FeSn2 [Fmmm] was studied in PBE, where its unit cell dimension a equals 5.331 Å, its unit-cell edge length b equals 9.269 Å, its c equals 9.290 Å, its crystal density equals 8.487 g/cm^3 and its average nearest-neighbor distance equals 2.753 Å.

Within PBE, KFe2S6 [Fd-3m] (with the lattice vectors of KOs2S6) is found to have a net magnetic moment μ of 0.5 Bohr magnetons per atom.